Computed values

PBEsol on rescaled r2SCAN geometries gives the C-F pair (interstitial C and F on Cu's site) in Cu [Fm-3m] (108-site supercell, 3.57 Å apart, sharing 1 host neighbour, C beside 6 Cu) (remark: not checked against measurements) a binding energy of the complex (positive if association is favoured) of 0.027 eV.